Calculated properties

- ScTaVO6 [P42nm]: r2SCAN+U electron density of states mass 6.0 m_e, effective density of conduction states at 300 K 3.7e+20 per cm³, distance to the next conduction band of its spin 0.00 eV, distance to the conduction bottom of the other spin 0.69 eV, hole mass 6.5 m_e, hole density of states mass 10 m_e
- YPTe [Pnma]: r2SCAN electron density of states mass 0.95 m_e, effective density of conduction states at 300 K 2.3e+19 per cm³, distance to the next conduction band 0.00 eV, hole mass 0.76 m_e, hole density of states mass 2.9 m_e, effective density of valence states at 300 K 1.2e+20 per cm³
- Sr$_{14}$Sn$_{3}$As$_{12}$ [R3, #146]: r2SCAN+rVV10 electron density of states mass 2.5 m_e, effective density of conduction states at 300 K 1e+20 per cm³, distance to the next conduction band 0.22 eV, hole mass 3.1 m_e, hole density of states mass 7.6 m_e, effective density of valence states at 300 K 5.2e+20 per cm³
- CsKMoSe4 [P21/m]: r2SCAN+rVV10 electron density of states mass 3.5 m_e, effective density of conduction states at 300 K 1.6e+20 per cm³, distance to the next conduction band 0.04 eV, hole mass 1.0 m_e, hole density of states mass 2.3 m_e, effective density of valence states at 300 K 8.9e+19 per cm³
- Cu$_{5}$MgO$_{8}$ [F$\bar{4}$3m, #216]: r2SCAN electron density of states mass 2.4 m_e, effective density of conduction states at 300 K 9.5e+19 per cm³, distance to the next conduction band of its spin 0.52 eV, hole mass 2.7 m_e, hole density of states mass 8.4 m_e, effective density of valence states at 300 K 6.1e+20 per cm³
- CsRbKBi [F-43m]: r2SCAN+rVV10 electron density of states mass 0.13 m_e, effective density of conduction states at 300 K 1.2e+18 per cm³, distance to the next conduction band 1.20 eV, hole mass 1.1 m_e, hole density of states mass 9.0 m_e, effective density of valence states at 300 K 6.8e+20 per cm³
- Y3CmV4O16 [C222]: r2SCAN electron density of states mass 0.81 m_e, effective density of conduction states at 300 K 1.8e+19 per cm³, distance to the next conduction band of its spin 0.37 eV, distance to the conduction bottom of the other spin 0.05 eV, hole mass 14 m_e, hole density of states mass 11 m_e
- NaAgMnCl$_{6}$ [C2, #5]: r2SCAN+U+rVV10 electron density of states mass 14 m_e, effective density of conduction states at 300 K 1.3e+21 per cm³, distance to the next conduction band of its spin 0.00 eV, hole mass 8.9 m_e, hole density of states mass 8.4 m_e, effective density of valence states at 300 K 6.1e+20 per cm³
- Li$_{4}$Ni$_{3}$Mn(PO$_{4}$)$_{4}$ [Pm, #6]: r2SCAN+U electron density of states mass 8.7 m_e, effective density of conduction states at 300 K 6.5e+20 per cm³, distance to the next conduction band of its spin 0.03 eV, distance to the conduction bottom of the other spin 0.05 eV, hole density of states mass 17 m_e, effective density of valence states at 300 K 1.7e+21 per cm³
- Na$_{2}$Mn$_{2}$OSe$_{2}$ [I4/mmm, #139]: r2SCAN electron density of states mass 2.1 m_e, effective density of conduction states at 300 K 7.4e+19 per cm³, distance to the next conduction band of its spin 0.28 eV, hole mass 1.1 m_e, hole density of states mass 4.1 m_e, effective density of valence states at 300 K 2.1e+20 per cm³
- Ca2Sn [Pnma]: r2SCAN electron density of states mass 0.42 m_e, effective density of conduction states at 300 K 6.9e+18 per cm³, distance to the next conduction band 0.00 eV, hole mass 0.39 m_e, hole density of states mass 0.59 m_e, effective density of valence states at 300 K 1.1e+19 per cm³
- Ba$_{2}$PaSb$_{3}$ [C2/m, #12]: r2SCAN+rVV10 electron density of states mass 1.4 m_e, effective density of conduction states at 300 K 4.3e+19 per cm³, distance to the next conduction band 0.05 eV, hole mass 1.5 m_e, hole density of states mass 3.5 m_e, effective density of valence states at 300 K 1.6e+20 per cm³
- CoGaCr$_{2}$O$_{6}$ [R3, #146]: r2SCAN+U electron density of states mass 2.0 m_e, effective density of conduction states at 300 K 7e+19 per cm³, distance to the next conduction band of its spin 0.40 eV, distance to the conduction bottom of the other spin 0.32 eV, hole mass 6.6 m_e, hole density of states mass 11 m_e
- Sr$_{9}$Ni$_{7}$O$_{21}$ [P1, #1]: r2SCAN+U electron density of states mass 8.5 m_e, effective density of conduction states at 300 K 6.2e+20 per cm³, distance to the next conduction band of its spin 0.00 eV, distance to the conduction bottom of the other spin 0.00 eV, hole density of states mass 15 m_e, effective density of valence states at 300 K 1.4e+21 per cm³
- Rb$_{2}$ZnPH [P2$_{1}$/m, #11]: r2SCAN+rVV10 electron density of states mass 0.81 m_e, effective density of conduction states at 300 K 1.8e+19 per cm³, distance to the next conduction band 0.41 eV, hole mass 2.0 m_e, hole density of states mass 7.2 m_e, effective density of valence states at 300 K 4.8e+20 per cm³
- Rb$_{2}$HgI$_{2}$F$_{2}$ [I4/mmm, #139]: r2SCAN+rVV10 electron density of states mass 0.50 m_e, effective density of conduction states at 300 K 8.8e+18 per cm³, distance to the next conduction band 3.67 eV, hole mass 3.2 m_e, hole density of states mass 6.4 m_e, effective density of valence states at 300 K 4.1e+20 per cm³
- Li$_{2}$AgScI$_{6}$ [R3, #146]: r2SCAN+rVV10 electron density of states mass 11 m_e, effective density of conduction states at 300 K 9.4e+20 per cm³, distance to the next conduction band 0.04 eV, hole mass 2.9 m_e, hole density of states mass 11 m_e, effective density of valence states at 300 K 8.6e+20 per cm³
- CaMnF$_{6}$ [R$\bar{3}$, #148]: r2SCAN+U electron density of states mass 13 m_e, effective density of conduction states at 300 K 1.1e+21 per cm³, distance to the next conduction band of its spin 0.00 eV, distance to the conduction bottom of the other spin 0.66 eV, hole mass 7.2 m_e, hole density of states mass 12 m_e
- RaSn(BO$_{3}$)$_{2}$ [R$\bar{3}$, #148]: r2SCAN electron density of states mass 0.61 m_e, effective density of conduction states at 300 K 1.2e+19 per cm³, distance to the next conduction band 2.00 eV, hole mass 5.1 m_e, hole density of states mass 13 m_e, effective density of valence states at 300 K 1.2e+21 per cm³
- W$_{3}$MoTe$_{4}$Se$_{4}$ [P$\bar{6}$m2, #187]: r2SCAN+rVV10 electron density of states mass 1.3 m_e, effective density of conduction states at 300 K 3.6e+19 per cm³, distance to the next conduction band 0.21 eV, hole mass 0.79 m_e, hole density of states mass 1.5 m_e, effective density of valence states at 300 K 4.5e+19 per cm³
- K$_{2}$MgCl$_{4}$ [I4/mmm, #139]: r2SCAN+rVV10 electron density of states mass 0.42 m_e, effective density of conduction states at 300 K 6.9e+18 per cm³, distance to the next conduction band 0.89 eV, hole mass 3.0 m_e, hole density of states mass 4.7 m_e, effective density of valence states at 300 K 2.6e+20 per cm³
- ytterbium orthochromite [Pnma, #62]: r2SCAN+U electron density of states mass 45 m_e, effective density of conduction states at 300 K 7.6e+21 per cm³, distance to the next conduction band of its spin 0.00 eV, hole mass 4.0 m_e, hole density of states mass 5.4 m_e, effective density of valence states at 300 K 3.2e+20 per cm³
- Y2Se3 [C2/c]: r2SCAN+rVV10 electron density of states mass 0.76 m_e, effective density of conduction states at 300 K 1.6e+19 per cm³, distance to the next conduction band 0.47 eV, hole mass 0.85 m_e, hole density of states mass 1.0 m_e, effective density of valence states at 300 K 2.6e+19 per cm³
- HfV2O6 [C2/m]: r2SCAN+U electron density of states mass 6.9 m_e, effective density of conduction states at 300 K 4.5e+20 per cm³, distance to the next conduction band of its spin 0.05 eV, hole mass 5.6 m_e, hole density of states mass 8.7 m_e, effective density of valence states at 300 K 6.4e+20 per cm³
- SrCrNpO$_{6}$ [P$\bar{3}$1c, #163]: r2SCAN electron density of states mass 6.2 m_e, effective density of conduction states at 300 K 3.9e+20 per cm³, distance to the next conduction band of its spin 0.00 eV, distance to the conduction bottom of the other spin 1.09 eV, hole mass 2.8 m_e, hole density of states mass 1.6 m_e
- RbNa$_{3}$Cu$_{2}$P$_{2}$ [Pm, #6]: r2SCAN electron density of states mass 0.34 m_e, effective density of conduction states at 300 K 4.9e+18 per cm³, distance to the next conduction band 0.99 eV, hole mass 1.2 m_e, hole density of states mass 1.7 m_e, effective density of valence states at 300 K 5.7e+19 per cm³
- Sr$_{2}$SbCl [I4$_{1}$/amd, #141]: r2SCAN+rVV10 electron density of states mass 0.84 m_e, effective density of conduction states at 300 K 1.9e+19 per cm³, distance to the next conduction band 0.00 eV, hole mass 0.41 m_e, hole density of states mass 0.63 m_e, effective density of valence states at 300 K 1.3e+19 per cm³
- Rb$_{2}$CmF$_{6}$ [P$\bar{6}$2m, #189]: r2SCAN electron density of states mass 18 m_e, effective density of conduction states at 300 K 1.9e+21 per cm³, distance to the conduction bottom of the other spin 3.04 eV, hole mass 19 m_e, hole density of states mass 12 m_e, effective density of valence states at 300 K 1.1e+21 per cm³
- C$_{16}$H$_{18}$O$_{6}$ [P$\bar{1}$, #2]: r2SCAN+rVV10 electron density of states mass 4.3 m_e, effective density of conduction states at 300 K 2.3e+20 per cm³, distance to the next conduction band 1.37 eV, hole mass 4.7 m_e, hole density of states mass 9.0 m_e, effective density of valence states at 300 K 6.7e+20 per cm³
- (C6H8N2)(C6I2F4) [P-1]: r2SCAN+rVV10 electron density of states mass 4.3 m_e, effective density of conduction states at 300 K 2.3e+20 per cm³, distance to the next conduction band 0.89 eV, hole mass 7.6 m_e, hole density of states mass 6.4 m_e, effective density of valence states at 300 K 4e+20 per cm³
- C$_{15}$H$_{17}$ClN$_{2}$ [P$\bar{1}$, #2]: r2SCAN+rVV10 electron density of states mass 11 m_e, effective density of conduction states at 300 K 9.4e+20 per cm³, distance to the next conduction band 0.02 eV, hole mass 9.5 m_e, hole density of states mass 7.9 m_e, effective density of valence states at 300 K 5.6e+20 per cm³
- KLi$_{3}$Ca$_{4}$Cl$_{12}$ [Im$\bar{3}$, #204]: r2SCAN+rVV10 electron density of states mass 0.45 m_e, effective density of conduction states at 300 K 7.5e+18 per cm³, distance to the next conduction band 0.43 eV, hole mass 3.2 m_e, hole density of states mass 6.3 m_e, effective density of valence states at 300 K 4e+20 per cm³